Rh2ZnPtBi8 (space group I4/mmm) was studied in DFT-PBEsol, where its DOS within ~0.4 eV of EF equals 0.365 states/eV per atom, its VRH shear modulus G equals 25.64 GPa, its Young's modulus E in the Hill approximation equals 69.92 GPa, its c11 equals 143.1 GPa, its c12 equals 59.43 GPa and its c13 equals 55.81 GPa.
Within PET-MAD-S 1.6 (machine-learned potential), TiNbN2 (space group P4/mmm) (+1.6% biaxial strain in the (001) plane) is found to have an elastic strain energy of 9.612 meV/atom and a mean in-plane stress (negative in compression) of 9.055 GPa.
V2Fe (space group I4/mmm) was studied in DFT-PBEsol, where its lowest zone-centre optic mode frequency (negative when imaginary) equals 201.3 cm⁻¹.
Sc6PBi5 (space group C2/m) was studied in vdW-DF-C09, where its computed band gap equals 0.00 eV.
Within DFT-r2SCAN, Hf2CoNiSi4 (space group Pm) is found to have a mass density of 8.867 g/cc, a mean distance to the closest neighbouring atom of 2.432 Å, an a of 5.142 Å, a b of 3.821 Å, a cell parameter along the c axis of 6.137 Å and an interaxial angle β in the conventional cell of 114.3 °.
WCo4NiSi9 (space group R3m) was studied in DFT-r2SCAN, where its formation enthalpy equals -0.34 eV per atom.
Within DFT-PBEsol, Sr6AsP2At3 (space group C2/c) is found to have a formation enthalpy of -1.42 eV per atom.
Mg2Cd3ZnS6 (space group P2/m) was studied in PET-OMAD-S (machine-learned potential), where its formation enthalpy equals -0.83 eV per atom.